{"compound": "orthorhombic Cu2MgSnTe4", "space_group": "No. 31", "method": "r2SCAN+rVV10", "conduction-band effective mass [m_0]": 0.43}
{"compound": "monoclinic AlBiO6Sr2", "space_group": "No. 14", "method": "r²SCAN", "conduction-band effective mass [m_0]": 0.52}
{"compound": "monoclinic Bi4S9Sb2", "space_group": "No. 15", "method": "r2SCAN+rVV10", "conduction-band effective mass [m_0]": 0.32}
{"compound": "RbBeAs", "space_group": "C2/m", "method": "r2SCAN+rVV10", "conduction-band effective mass [m_0]": 0.63}
{"compound": "MgCdS2", "space_group": "P3m1", "method": "r²SCAN", "conduction-band effective mass [m_0]": 0.23}
{"compound": "tetragonal O6Sr3Y2", "space_group": "No. 139", "method": "r²SCAN", "conduction-band effective mass [m_0]": 0.42}
{"compound": "trigonal CaH8MgZn2", "space_group": "No. 147", "method": "r²SCAN", "conduction-band effective mass [m_0]": 1.20}
{"compound": "rhombohedral Ag3Bi3S8Sn", "space_group": "No. 166", "method": "r²SCAN", "conduction-band effective mass [m_0]": 0.64}
{"compound": "trigonal F6LiMnSc", "space_group": "No. 163", "method": "r2SCAN+U", "conduction-band effective mass [m_0]": 14.00}
{"compound": "monoclinic F7PtSm", "space_group": "No. 14", "method": "r²SCAN", "conduction-band effective mass [m_0]": 8.90}
{"compound": "monoclinic O4Sr2V", "space_group": "No. 14", "method": "r2SCAN+U", "conduction-band effective mass [m_0]": 21.00}
{"compound": "orthorhombic BaNiS2", "space_group": "No. 63", "method": "r²SCAN", "conduction-band effective mass [m_0]": 0.68}
{"compound": "orthorhombic GaK5O4", "space_group": "No. 59", "method": "r²SCAN", "conduction-band effective mass [m_0]": 0.46}
{"compound": "Rb3Ce2YSe6", "space_group": "C2/m", "method": "r2SCAN+rVV10", "conduction-band effective mass [m_0]": 10.00}
{"compound": "monoclinic Be2K2O3", "space_group": "No. 14", "method": "r²SCAN", "conduction-band effective mass [m_0]": 0.51}
{"compound": "monoclinic Cs2S3Th", "space_group": "No. 12", "method": "r2SCAN+rVV10", "conduction-band effective mass [m_0]": 1.00}
{"compound": "rhombohedral Cr2MgSe6Sn", "space_group": "No. 146", "method": "r²SCAN", "conduction-band effective mass [m_0]": 0.72}
{"compound": "monoclinic Br8Cd3Cu2", "space_group": "No. 12", "method": "r2SCAN+rVV10", "conduction-band effective mass [m_0]": 0.28}
{"compound": "rhombohedral Cd3Cl8Mn", "space_group": "No. 166", "method": "r2SCAN+U+rVV10", "conduction-band effective mass [m_0]": 0.41}
{"compound": "monoclinic Br3CuNaTl", "space_group": "No. 11", "method": "r2SCAN+rVV10", "conduction-band effective mass [m_0]": 0.58}
{"compound": "monoclinic Cl6PdPu", "space_group": "No. 12", "method": "r2SCAN+rVV10", "conduction-band effective mass [m_0]": 21.00}
{"compound": "tetragonal Cl5Cs2FIr", "space_group": "No. 107", "method": "r2SCAN+rVV10", "conduction-band effective mass [m_0]": 11.00}
{"compound": "Er4(Te4O10)(SO4)4", "space_group": "P-1", "method": "r²SCAN", "conduction-band effective mass [m_0]": 1.30}
{"compound": "rhombohedral Bi2Pb3S4Se2", "space_group": "No. 166", "method": "r2SCAN+rVV10", "conduction-band effective mass [m_0]": 0.23}
{"compound": "Ba2PtSnO6", "space_group": "R-3m", "method": "r²SCAN", "conduction-band effective mass [m_0]": 0.87}
{"compound": "AlCrSe3", "space_group": "Cmc21", "method": "r2SCAN+rVV10", "conduction-band effective mass [m_0]": 0.92}
{"compound": "bixbyite-type ferric oxide", "method": "r2SCAN+U", "conduction-band effective mass [m_0]": 32.00}
{"compound": "Rb3TlTe2O8", "space_group": "P-3m1", "method": "r²SCAN", "conduction-band effective mass [m_0]": 0.66}
{"compound": "monoclinic MoNa2O12Te4", "space_group": "No. 15", "method": "r²SCAN", "conduction-band effective mass [m_0]": 5.30}
{"compound": "triclinic C12H18Cu4I4N4", "space_group": "No. 2", "method": "r2SCAN+rVV10", "conduction-band effective mass [m_0]": 0.98}
{"compound": "triclinic hafnium titanate", "space_group": "No. 2", "method": "r²SCAN", "conduction-band effective mass [m_0]": 6.70}
{"compound": "monoclinic Cu2Te4ThTl2", "space_group": "No. 12", "method": "r2SCAN+rVV10", "conduction-band effective mass [m_0]": 0.58}